First-principles data

Sr₂Ni₂In₅Sn [C2] | r2SCAN+rVV10 | volume 24.0 Å³ per atom